Computed values

GGA-PBEsol predicts that TaNiGeSi (Pmn21) has a DOS near E_F (about ±0.2 eV) of 0.671 states/eV per atom.
r²SCAN gives CdSiSb2 (P3m1) a DOS near E_F (about ±0.2 eV) of 0.394 states/eV per atom and an average band velocity magnitude at E_F of 4.092 10⁵ m/s.
r²SCAN gives tetragonal Ba2RuPbO6 (P4/mmm) (remark: doubtful) a DOS near E_F (about ±0.2 eV) of 0.127 states/eV per atom, a spin polarization near E_F of -14.45 % and a maximum site-projected spin moment of 1.593 μ_B.
TPSS predicts that TlBiW2O6 (Pmm2) has a DOS near E_F (about ±0.2 eV) of 0.311 states/eV per atom.